Calculated properties

compound, symmetry, functional, calculated minimum direct band gap [eV]
HfTiO4 (hafnium titanate), C2/m, DFT (PBEsol), 3.012